Calculated properties

## NiMn3Nb2 (space group No. 194)
r²SCAN results
net magnetization: 0.0 μ_B/atom

## Sc2Se2S (space group No. 12)
HSE06, with r2SCAN's spin-orbit correction results
calculated absorber band gap in the cell: 1.43 eV

## Sc5Te4 (space group No. 87)
r²SCAN results
ρ: 4.98 g/cc
energy relative to competing phases: 53 meV atom⁻¹
crystal binding energy relative to isolated atoms: 4.40 eV atom⁻¹
DOS at the Fermi level: 0.74 per eV per atom

## Y2SiSe (space group No. 141)
r2SCAN+rVV10 results
first-step O2 uptake by mass: 2.8 %

## Ba2ZnF6 (space group I4/mmm)
HSE results
calculated Eg^dir: 8.12 eV

## TiZrAs (space group No. 139)
r²SCAN results
modulus of rigidity: 78 GPa
Young's modulus: 198 GPa

## Ir2In2O7 (space group No. 227)
r²SCAN results
calculated bandgap: 0.0 eV

## LiLa2SbO6 (space group P21/c)
HSE results
K_HSE06: 97.4 GPa
HSE06 shear modulus G: 56 GPa
E (HSE06): 141 GPa